Pt4Cd3Al (I4/mmm) | r²SCAN | N(E) within ~0.2 eV of EF 0.234 states/eV per atom | Hill-averaged shear modulus GH 58.82 GPa | VRH-averaged elastic modulus E 158.1 GPa | elastic stiffness constant C11 223.2 GPa | elastic stiffness constant C12 138.5 GPa | elastic stiffness constant C13 139.7 GPa
MoGeO4 (P-421m) | TASK | net magnetic moment μ 0.33 μB/atom
ordered Ba0.75Sr0.25Mg (P4/mmm) | HSE12s | N(E) within ~0.2 eV of EF 0.731 states/eV per atom
LaCN2F (Cmcm) | MS1 (remark: doubtful: it includes the strain energy of another functional's geometry) | formation energy per atom -1.72 eV atom⁻¹
Cu3AsS4 (P-43m), ε_biax = -1% in the (111) plane | HSE | N(E) within ~0.2 eV of EF 0.096 states/eV per atom
CaScAu2Ge2 (P-3m1) | MACE-MPA-0 (machine-learned potential) (remark: without LO-TO splitting) | highest Γ-point phonon frequency 212 cm-1
CaHgGe (P63mc) | vdW-DF-C09 (remark: doubtful: it includes the strain energy of another functional's geometry) | structural energy difference relative to the P63/mmc form -54.19 meV atom⁻¹
BaIrO2 (Cmcm), ε_biax = -1% in the (010) plane | PET-OMAD-S (machine-learned potential) | mean atomic volume 16.7 Å³ per atom
BaAl2Ga2O7 (P63/m), at 3 GPa | HSE | (V − V0)/V0 -1.793 %
L12 FePt3 (Pm-3m) | r²SCAN (remark: not the ground state) | net magnetic moment μ 1.18 μB/atom [measured: FePt3 (disordered, Fm-3m): saturation moment per atom = 1 μB (disordered by plastic deformation, 24.9 at.% Fe)]
Ti5Pb (Cmmm), ε_biax = +1% in the (001) plane | GGA-PBEsol | mean atomic volume 17.8 Å³ per atom
Pb5MgSe3Te3 (P3m1), ε_biax = -1.5% in the (11-20) plane | HSE | a 4.362 Å | c 21.41 Å | mass per unit volume 7.796 g/cm^3 | avg. NN distance rNN 3.028 Å | shortest center-to-vertex distance in the Pb coordination polyhedron 3.035 Å | largest Pb–ligand distance in the first coordination shell 3.218 Å